DFT results

DD-PBE0 predicts that BiTeF (P63mc) has a theoretical bandgap of 1.82 eV. r²SCAN predicts that tetragonal Ba2AgAu4Sb3 (P-4m2) has a heat of formation of -0.65 eV atom⁻¹. MS2 gives tetragonal Ga2AlP3 (I-4m2) (+0.75% biaxial strain in the (001) plane) a theoretical Eg (direct) of 2.093 eV. PBEsol predicts that tetragonal Ta8Ir (I4/mmm) has a cell volume per atom of 17.1 Å^3/atom.